Calculated properties

[r2SCAN with HSE06 band edges] MgAl₂O₄ spinel, chromium replacing aluminum (remark: a further charge may be stable; the carriers may be the host's own; a charge may not be stable; this method missed its lab check): upper limit of the stable charge-state range = 2 e
[r2SCAN with HSE06 band edges] 4H-SiC in #186, interstitial magnesium atom (remark: a further charge may be stable; a lower state may be missing): upper limit of the stable charge-state range = 2 e, minimum stable charge state = 0.00 e
[HSE] ZnInGaO₄ in #160, barium replacing indium (remark: a further charge may be stable; not checked against measurements): upper limit of the stable charge-state range = 0.00 e, minimum stable charge state = -1 e
[DD-RSH-CAM] AlSb, interstitial iron atom (remark: a lower state may be missing; this method missed its lab check): upper limit of the stable charge-state range = 2 e, minimum stable charge state = 0.00 e
[HSE] Mo adatom adsorbed above the outer Se atomic plane of free-standing monolayer Janus 2H-MoSSe: largest stable q (signed) = 1 e, lowest stable charge state = 0.00 e
[HSE] h-BN in P63/mmc, interstitial Na (remark: a lower state may be missing; a further charge may be stable; this method missed its lab check): upper limit of the stable charge-state range = 1 e, minimum stable charge state = 0.00 e
[HSE] free-standing 1T-ZrS₂ monolayer with W at the Zr site: largest stable q (signed) = 2 e, lowest stable charge state = -1 e
[r2SCAN with HSE06 band edges] Ge, copper substitutional (remark: a further charge may be stable; this method missed its lab check): upper limit of the stable charge-state range = 0.00 e
[DD-RSH-CAM] GaP, tin replacing phosphorus (remark: this method missed its lab check): upper limit of the stable charge-state range = 1 e, minimum stable charge state = -1 e
[DD-RSH-CAM] 1T-HfS₂ in #164, ruthenium replacing hafnium (remark: a charge may not be stable): upper limit of the stable charge-state range = 1 e
[r2SCAN with HSE06 band edges] cuprite Cu₂O, indium replacing copper (remark: a further charge may be stable; a charge may not be stable): upper limit of the stable charge-state range = 2 e
[r2SCAN with HSE06 band edges] ordered In₀.₁₂₅Al₀.₈₇₅N in #8, interstitial tungsten atom, an ordered alloy (remark: a lower state may be missing; a charge may not be stable; a further charge may be stable): upper limit of the stable charge-state range = 6 e
[HSE] CdTe, tin replacing tellurium (remark: a charge may not be stable; a further charge may be stable): upper limit of the stable charge-state range = 4 e, minimum stable charge state = -2 e
[r2SCAN+rVV10 with HSE06 band edges] InSb, boron replacing antimony (remark: a further charge may be stable; this method missed its lab check): upper limit of the stable charge-state range = 0.00 e, minimum stable charge state = -2 e
[HSE] tetragonal BaTiO₃, boron replacing barium (remark: the perfect host is probably unstable at 0 K; this method missed its lab check): upper limit of the stable charge-state range = 1 e, minimum stable charge state = 0.00 e
[HSE] ferroelectric LiTaO₃, interstitial tungsten atom (remark: a lower state may be missing; a further charge may be stable; the guest may have taken a host atom's site; this method missed its lab check): upper limit of the stable charge-state range = 6 e